| Formula | System | Functional | Remark | Result |
|---|---|---|---|---|
| m-ZrO2(-111) fluorinated to 18.0 F per nm² | ligand transfer F* + BCl3 → Cl* + BFCl2, which hands Cl to a top Zr atom (originally bonded to 5 F and 3 O), 1.33 nm² slab cell | RPBE//r2SCAN+rVV10 | r2SCAN+rVV10 missed its lab check on barriers; a higher saddle may lie on the way; the starting site has a lower form; the surface is metastable, as it has a lower form; this method's largest rise lies between other states | activation barrier relative to the adsorbed state 1.08 eV; E_TS relative to the separated reactants 1.43 eV; reverse barrier from an intermediate -0.02 eV |
| wurtzite-type GaN with zinc substituted on 16.7% and titanium on 16.7% of the cation sites | fully relaxed, single Ga32Zn8Ti8N48 SQS | r2SCAN | not checked against measurements | a 3.217 Å; lattice constant c 5.194 Å |
| Al2SiO5 in non-crystalline form | reaction Si-O + H2O → Si-OH + H-O of one molecule with one Si-O bond, at a representative 1.66 Å Si–O bond, with the attacked Si coordinated by 4 O, and the leaving O by 1 Si and 2 Al at 106° and 116° to that bond | rev-vdW-DF2 on r2SCAN+rVV10 geometries | not checked against measurements; a learned potential made the glass; other bonds change too; the search is unsure in glasses with a metal | energy of the unreacted molecule adjacent to the bond vs. the isolated molecule and guest-free glass -0.78 eV |
| dissociation of adsorbed AlCl2I into adsorbed AlCl2 and I on the Al/Ir-terminated IrAl(110) surface | - | rev-vdW-DF2 | this method missed its lab check | intrinsic activation energy of the surface step, from the adsorbed reactant 0.00 eV; apparent activation energy relative to the gas-phase reactant -2.71 eV |
| Ge (germanium) | Mn at a substitutional site, total magnetic moment 3 μB for q = 0 and 4 μB for q = -1 | HISS | may be a broken-symmetry spin state; such values missed their lab check | PL FWHM (0 K, electron capture, initial charge 0) 0.08 eV; emission bandwidth at 0 K for hole capture by a center of charge -1 0.05 eV |
| methyl-terminated amorphous SiO2 with residual OH (2.8 Si-CH3 and 1.4 OH per nm²), a model of SiOCH | reaction [CHO2]* + Ru(EtCp)2 → EtCp* + [CHO2]Ru(EtCp) (Ru(EtCp)2 = bis(ethylcyclopentadienyl)ruthenium) at a full inhibitor layer of HCOOH (bound by HCOOH + OH* → CHO2* + H2O; 1.4 per nm²), less one molecule per cell,, in-plane cell area 1.45 nm² | r2SCAN+rVV10 | not checked against measurements; one patch of a glass that a learned potential made; the slab may have a lower form | ΔE_rxn (separated reactants → adsorbed products) 1.80 eV; reaction energy between isolated reactants and isolated products 2.97 eV |
| reaction Ru(dmpd)2* → Ru(CH3C(CH)CHC(CH2)CH3)(dmpd)* + H* on Ru(0001) precovered with 10.1 H per nm² | 1.59 nm² cell, dmpd: 2,4-dimethylpentadienyl | r2SCAN+rVV10//rev-vdW-DF2 | the same calculation in rev-vdW-DF2 missed its lab check on clean surfaces' barriers; the barrier may be too high, as the path starts above the reactants' lowest state; the search may have missed a lower arrangement of the layer; only an estimate, as no saddle converged | intrinsic activation energy of the surface step, from the adsorbed reactant 0.41 eV |
| the reaction Mo((CH3)3CN)2Cl2(g) + 2 Zn(C2H5)2(g) → Mo(s) + 2 Zn(C2H5)Cl(g) + 2 CH3C(CH2)CH3(g) + 2 C2H4(g) + 2 H2(g) + N2(g) | - | optB88-vdW//rev-vdW-DF2 | this method missed its lab check, putting depositions too far uphill | electronic energy change of the reaction, ΔE 2.71 eV; thermodynamic driving force as ΔG of reaction at 200 °C, each gas at 1 bar -2.11 eV; thermodynamic driving force as ΔG of reaction at 300 °C, each gas at 1 bar -2.97 eV; thermodynamic driving force as ΔG of reaction at 400 °C, each gas at 1 bar -3.83 eV |
| OH-terminated amorphous HfO2 (6.7 OH nm⁻²) | surface O atom (bonded to H and Hf, and to Al of the adsorbate; donating an H bond to O; 0.1 Å below the adsorbate-free surface's top heavy atom) beside intact adsorbed AlMe3, adsorbate coverage of 0.84 per nm² | PBEsol ΔSCF on r2SCAN+rVV10 geometries | its lab check passed, but had no case like this; one small patch, and a learned potential made the glass; a bond of the surface opens | O 1s binding energy (referenced to the vacuum level of the adsorbate-free surface, calibrated to one measured line) 535.88 eV; O 1s binding energy shift relative to the substrate peak 1.36 eV |
| AlN (aluminum nitride) | substitutional Fe on the Al site, charge state -1, 4 unpaired electrons, free-carrier scattering neglected, defect concentration 1 × 10²⁰ cm⁻³, directionally averaged | HSE06 (partly with r2SCAN force constants) + T-matrix and Boltzmann transport | the same calculation in r2SCAN missed its lab check on dopants that give free carriers; leaves out scattering by the defect's spin or reorientation | lattice thermal conductivity κ_L at room temperature in the mass-only approximation for defect scattering 227 W/m·K |
| Si(100)-(2×1), with one H on each dimer atom | GeH4 adsorbed, 1.18 nm² cell, gas at 10 Pa | transition-state theory on ωB97M-V//r2SCAN+rVV10 | not checked against measurements | lg θ_eq for molecular adsorption at 250 °C, with no reactions considered -8.2 |
| am-InGaZnO4 | O atom (bonded to 3 In and 1 Zn; 3.87 Å from the defect) at interstitial H (charge -1; as H on metal; nearest metals Zn at 1.7 Å, In at 1.8 Å, Zn at 2.8 Å, In at 2.8 Å and Ga at 2.9 Å) | LAK on r2SCAN geometries | such values missed their lab check; a learned potential made the glass; usually not the lowest form at this charge | C_Q(¹⁷O) 3.10 MHz |
| Al3Ti(110) slab with one Mo atom substituted at the Ti site 4.0 Å below its Al-terminated surface | - | r2SCAN+rVV10 on rescaled rev-vdW-DF2 geometries | the same calculation in rev-vdW-DF2 missed its lab check on pure metals | substitution energy E_sub (Mo on the Ti site, elemental solid reference states) 0.11 eV |
| reaction CoCp(CO)2* → Co(cyclo[CCHCHCHCH])(CO)2* + H* on Si-terminated CoSi2(111) precovered with 1.3 Co(Cp) per nm² | slab cell with a surface area of 1.49 nm² | harmonic transition-state theory on RPBE//rev-vdW-DF2 | an adsorbed state may be short-lived; the reactant is unbound in this method, so this means little | log10(k_f/s⁻¹) at 200 °C 4.9; log10(k_f/s⁻¹) at 300 °C 6.3; log10(k_f/s⁻¹) at 400 °C 7.2 |
| freestanding (100)-oriented nonpolar Pbcn Hf0.5Zr0.5O2 thin film with a thickness of 8 cation layers | orientation given in the axes of a 4.9 × 5.7 × 5.2 Å cell, Hf planes alternating with Zr planes, both faces clean | r2SCAN+rVV10 | this method missed its lab check | interlayer relaxation between cation layers 1 and 2 relative to the bulk (numbered from the surface, averaged over both faces) -0.9 %; interlayer relaxation between cation layers 2 and 3 relative to the bulk (numbered from the surface, averaged over both faces) 0.4 %; interlayer relaxation between cation layers 3 and 4 relative to the bulk (numbered from the surface, averaged over both faces) -0.1 %; interlayer relaxation between cation layers 4 and 5 relative to the bulk (numbered from the surface, averaged over both faces) 0.1 % |
| ferroelectric Pca2_1 Hf0.5Zr0.5O2(001) film sandwiched between Mo-terminated MoN(0001) electrodes under short-circuit conditions | idealized single-domain stack with sharp interfaces, ordered alloy film of 8 cation planes, its in-plane lattice imposed on MoN (NiAs prototype), polarization taken as the change from cubic fluorite | LDA on r2SCAN+rVV10 geometries | not checked against measurements; the electrode is strained by up to 8.1% | electric field in the film perpendicular to the interfaces (positive in the polarisation direction) 4.0 MV/cm |
| gaseous IrHF3 | name: trifluorohydridoiridium | ωB97M-V without VV10//ωB97X-D3(BJ) | not checked against measurements | isotropic static electronic polarizability 5.80 Å^3 |
| interstitial N at the (112)[1-10] symmetric tilt grain boundary in θ-CuAl2 | 1.21 solute atoms per nm² | PBEsol + Landauer transport | the same calculation in r2SCAN missed its lab check on pure metals' clean boundaries; may include another fault beside the boundary; a lower structure may exist; the solute hardly binds there; the solute's site lies off the boundary plane; may not be converged | solute contribution to the specific grain boundary resistance 0.172 fΩ m²; ASR (area-specific resistance) 0.688 fΩ m²; 1 − T̄ (T̄ = mean electron transmission probability) 41.4 %; Landauer G/A 0.6021 ×10¹⁵ S/m² |
| rutile TiO2 with 1 Ti replaced by Dy and 1 by Ta in a supercell of 8 formula units | minimum-energy arrangement among those tried, cell and ions relaxed to zero stress, Cm, a ≤ b along the undistorted rutile axes, single-domain state, fixed cell, 0 K | r2SCAN+rVV10 with PBEsol's Born charges and ε∞ | this method missed its lab check; a very soft mode makes the permittivity uncertain along one axis; the cell is polar, so this may be a frozen ferroelectric's response; undoped rutile TiO2 comes out much too soft | minimum principal static relative permittivity 97.5; second-largest eigenvalue of the total (electronic + ionic) dielectric tensor 111; largest principal static dielectric constant 350 |
| α-aluminum oxide | substitutional P on the O site | r2SCAN with HSE06 band edges | this method missed its lab check on levels | zero-phonon line for hole capture in charge state -1 4.60 eV; relaxation energy for hole capture in charge state -1 1.18 eV; average vibrational quantum for hole capture by a center of charge -1 86 meV; Huang–Rhys factor S (lower bound, hole capture, q = -1) 13.8; classical barrier for nonradiative hole capture in charge state -1 2.48 eV; emission bandwidth at room temperature for hole capture by a center of charge -1 0.78 eV |
| the gas-phase dissociative electron attachment e⁻ + Sn(NH2) → Sn⁻ + NH2 | - | PBE0-D3(BJ)//ωB97X-D3(BJ) | not checked against measurements | thermodynamic energy threshold E_thr at 0 K 1.72 eV |
| Ni at the Σ7 (321)[-111] symmetric tilt grain boundary in bcc W | areal solute density 1/0.94 nm⁻² | r2SCAN | only its sign was checked against measurements | ΔW_sep per solute atom (Rice-Wang), solute at the most stable site of either fracture surface, negative for embrittlement -0.22 eV; ΔW_sep per unit area with the solute on its preferred fracture surface, at the most stable site -0.04 J m-2 |
| beta-silicon nitride | Ti interstitial defect, charge +2, spin 1, about S6 symmetry, nucleus: N with 3 Si at 1.70 to 1.73 Å, 4.47 Å from the atom with the most spin, mean of 6 alike | PBEsol on HSE06 geometries | - | a_iso(¹⁴N) 0.46 MHz; dipolar hyperfine coupling T of ¹⁴N (A∥ = A_iso + 2T) 0.12 MHz; quadrupolar coupling constant C_Q for nitrogen-14 -2.22 MHz; ∫(ρ↑ − ρ↓) dV over the atom's Voronoi cell 0.002 electrons |
| the gas-phase dissociative ionization e⁻ + W(CO)5(NCMe) → W(CO)4(NCMe) + CO⁺ + 2 e⁻ | NCMe: acetonitrile | r2SCAN-D4//ωB97X-D3(BJ) | not checked against measurements | thermodynamic energy threshold E_thr at 0 K 15.78 eV |